{"compound": "Si(100)-(2×1), with one H on each dimer atom", "system": "reaction Si-H* + AlCl3 → Si-AlCl2* + HCl (ligand exchange on a hydrogen-ended surface), 1.18 nm² cell", "method": "rev-vdW-DF2//r2SCAN+rVV10", "remark": "not checked against measurements", "E_ads of the unreacted molecule (negative = bound) [eV]": -0.68, "ΔE_rxn from the separated reactants to the separated products [eV]": 0.85, "reaction energy from separated reactants to adsorbed products, before desorption [eV]": 0.35, "product desorption energy [eV]": 0.50}
{"compound": "hydroxylated α-cristobalite SiO₂(101) (4.9 OH/nm², single silanols)", "system": "etch step (*O)SiF3 + H2(g) → *OH + SiHF3(g) (H2 breaking the last Si-O back bond; once the site has reacted with 2 HF), 1.63 nm² cell", "method": "HSE06-D3(BJ)//r2SCAN+rVV10", "remark": "not checked against measurements", "adsorption energy ΔE_ads of the unreacted species (more negative = more strongly bound) [eV]": -0.08, "ΔE (separated reactants → separated products) [eV]": 1.11, "reaction energy from separated reactants to adsorbed products [eV]": 0.88, "desorption energy of the gas-phase product [eV]": 0.23}
{"compound": "bare Ge(001)-2×1 surface", "system": "reaction GeCl2(g) → GeCl2* (addition to dangling bonds; the Ge atom bridges the two sites) at the two atoms of one dimer (bare Ge and bare Ge), 2.56 nm² cell", "method": "rev-vdW-DF2//r2SCAN+rVV10", "remark": "not checked against measurements; one of the step's bonds has already formed", "E_ads of the unreacted molecule (negative = bound) [eV]": -0.80}
{"compound": "Si₀.₅Ge₀.₅(100)-(2×1):H (one H per dimer atom)", "system": "etch step (*Ge)(*GeH)(*Si)SiF + HF(g) → (*GeH)(*Si)SiF2 + *GeH (HF breaking the Si-Ge back bond), at the Si that starts bonded to F at 1.61, Si at 2.36, Ge at 2.39 and Ge at 2.46 Å, whose 2.39 Å bond breaks, 1.22 nm² cell", "method": "HSE06-D3(BJ)//r2SCAN+rVV10", "remark": "not checked against measurements; one random arrangement of the alloy", "adsorption energy ΔE_ads of the unreacted species (more negative = more strongly bound) [eV]": -0.33, "reaction energy from separated reactants to product [eV]": -0.50}
{"compound": "NH₂/NH-terminated β-Si₃N₄(0001) (6.0 NH₂/nm², 6.0 NH/nm²)", "system": "etch step (*N)2(*NH)SiF + HF(g) → (*N)2SiF2···*NH2 (HF adding across the Si-N back bond (to *NH); biaxially strained by -4%), 1.38 nm² cell", "method": "HSE06-D3(BJ)//r2SCAN+rVV10", "remark": "not checked against measurements", "adsorption energy ΔE_ads of the unreacted species (more negative = more strongly bound) [eV]": -0.46, "reaction energy from separated reactants to product [eV]": 0.38}